Computed values

Ru/ZnS(110) stack | r2SCAN with HSE06 band edges (remark: this method failed a lab check: a barrier's change between two contacts on one III–V crystal; this method failed a lab check: a barrier's change between two nitrides or other such compounds on Si or Ge) | n-SBH: 1.34 eV | p-SBH: 2.02 eV